Calculated properties

| Compound | Symmetry | System | Method | Result |
|---|---|---|---|---|
| hexagonal Ga₃Pd₂La | P6/mmm | - | r2SCAN | bulk modulus 113 GPa |
| tetragonal Ac₅GeTe₄ | I4/m | - | r2SCAN+rVV10 | shear modulus 27 GPa; Young's modulus 70 GPa |
| Re2Fe7 | P-3m1 | - | r2SCAN | volume 12.2 Å³/atom |
| orthorhombic TaZrN₃ | Ibca | - | r2SCAN | shear modulus 119 GPa; Young's modulus 309 GPa |
| trigonal Zn₂Pd₂Ca₃P₄ | P3̄m1 | - | r2SCAN | energy of formation -0.99 eV/atom |
| rhombohedral Tl₂HfB₂O₆ | R3̄m | - | HSE06 | calculated band gap 4.79 eV |
| hexagonal Pb₃BaO₄ | P6̄2c | - | r2SCAN | bulk modulus 32 GPa |
| triclinic Ir₈MgCu₈Sr₁₅O₄₈ | P1 | - | r2SCAN | net moment 0.00 μB/atom |
| tetragonal Ni₄LuAs₂ | P4₂/mnm | - | r2SCAN | density 9.81 g/cm³; energy above competing phases -6 meV/atom; cohesive energy 4.72 eV/atom; states at Fermi level 0.64 per eV per atom |
| orthorhombic VMgCuO₄ | Cmcm | - | HSE06 | net moment 0.00 μB/atom |
| Y2(SeO4)3 | Pbcn | - | HSE06 | calculated band gap 6.34 eV |
| rhombohedral Mn₂Ba₃O₈ | R3̄m | start: r²SCAN | DFT (r2SCAN) | band gap of the r2SCAN run from which G0W0 starts 1.96 eV |
| monoclinic Ta₄Bi₅NaO₁₈ | Cm | - | r2SCAN+rVV10 | energy of formation -2.37 eV/atom |
| monoclinic ThCu₂K₂Se₄ | C2/m | - | HSE06 | calculated least direct gap 1.61 eV |
| Ta4GaB | P4/nbm | (221) surface | r2SCAN | surface energy 3.04 J/m2 |
| orthorhombic InAsS₃ | Cmc2₁ | - | rev-vdW-DF2 | density 4.33 g/cm³; energy above competing phases 10 meV/atom |